{"formula": "amorphous Ga-Zn-O with Ga:Zn = 1:2", "case": "O atom (bonded to 1 Ga and 2 Zn at 1.82 to 1.93 Å), melt-quench model no. 2, without defects", "xc": "r2SCAN with semicore states", "remark": "such values missed their lab check; a learned potential made the glass; the sign means little, as η is near 1", "quadrupole coupling C_Q of ¹⁷O [MHz]": 4.44}
{"formula": "amorphous In-Ga oxide (In:Ga = 2:1)", "case": "O atom (bonded to 3 In; 2.71 Å from the defect) at interstitial H (charge -1; as H on metal; nearest metals In at 1.9 Å, In at 2.0 Å, In at 2.4 Å, Ga at 2.7 Å and Ga at 3.2 Å)", "xc": "LAK on r2SCAN geometries", "remark": "such values missed their lab check; a learned potential made the glass; usually not the lowest form at this charge", "quadrupole coupling C_Q of ¹⁷O [MHz]": 2.06}
{"formula": "non-crystalline In2O3", "case": "O atom (bonded to 4 In; 3.12 Å from the defect) at interstitial H (charge -1; as a hydroxyl; nearest metals In at 2.6 Å, In at 2.7 Å, In at 2.8 Å, In at 2.9 Å and In at 2.9 Å)", "xc": "r2SCAN", "remark": "such values missed their lab check; a learned potential made the glass; it may ionize in a larger cell; metals trap two of the electrons, and in HSE06 such forms are almost never as stable as charge +1; includes a lasting rearrangement of the glass", "quadrupole coupling C_Q of ¹⁷O [MHz]": 2.25, "field-gradient asymmetry η": 0.43}
{"formula": "non-crystalline InGaZnO4", "case": "O atom (bonded to 1 In, 1 Ga and 1 Zn; 3.25 Å from the defect) at an O vacancy (charge +2; the missing O was bonded to 1 In, 1 Ga and 2 Zn; nearest metals Ga at 2.0 Å, Zn at 2.1 Å, Zn at 2.2 Å, In at 2.4 Å and Ga at 3.5 Å)", "xc": "LAK on r2SCAN geometries", "remark": "such values missed their lab check; a learned potential made the glass", "quadrupole coupling C_Q of ¹⁷O [MHz]": 3.75}